First-principles data

Crystal & Symmetry & Theory & Remark & Formation energy per atom [eV per atom] \\
\hline
Y6SiC2I6 & C2/m & LDA & - & -1.37 \\
Co2PtSi2 & P4/mbm & r2SCAN-L & doubtful: it includes the strain energy of another functional's geometry & -0.37 \\
Sr4Zn3F14 & P-62m & MS-B86bl & doubtful: it includes the strain energy of another functional's geometry & -3.05 \\
K3InF4 & R3m & PET-MAD-S 1.6+D3(BJ) (machine-learned potential) & - & -2.71 \\
Sc3CoAg2 & Cmmm & SevenNet-l3i5 (machine-learned potential) & - & -0.30 \\
Ti5MoMn6 & Immm & r2SCAN & - & -0.08 \\
Pb8Se3S3 & C2/m & PBEsol & - & -0.35 \\
BaPdCuGa2 & P4/nmm & r2SCAN+SOC & - & -0.48 \\
InGa3Al2Te6 & Cm & SevenNet-l3i5+D3(BJ) (machine-learned potential) & - & -0.31 \\
Zr2PtSi2Ge & Pmn21 & PBEsol & - & -0.88 \\
CaScInO4 & Cmc21 & BEEF-vdW & doubtful: it includes the strain energy of another functional's geometry & -2.72 \\
InAlBP3 & Imm2 & SevenNet-l3i5+D3(BJ) (machine-learned potential) & doubtful: it relaxed to a cell whose proportions differ from the given one's by over 8% & -0.20 \\
Ti6AlSn & P-3m1 & PBEsol & - & -0.32 \\
Mg2CdZnSe4 & P3m1 & mBEEF & doubtful: it includes the strain energy of another functional's geometry & -1.05 \\
IrCo & R-3m & LDA & doubtful: it includes the strain energy of another functional's geometry & 0.12 \\
Zr3Mn3Ge2Si & P-62m & PBEsol & - & -0.68 \\
Ta5WTiC7 & R3m & SCAN+rVV10 & doubtful: it includes the strain energy of another functional's geometry & -0.56 \\
PtPdSeS3 & Cm & TPSS & doubtful: it includes the strain energy of another functional's geometry & -0.20 \\
Mg2Cd2HgS5 & Cm & MACE-MPA-0 (machine-learned potential) & - & -0.85 \\
RbK2Cl3 & Immm & r2SCAN & - & -2.22 \\
FeCo6NiPd & Cm & r2SCAN & - & 0.00 \\
Hf6AlAs2 & P-62m & r2SCAN & - & -0.70 \\
LiBaAlF6 & P312 & PBEsol & - & -3.60 \\
Tl5Br4I & C2/m & AM05 & - & -0.91 \\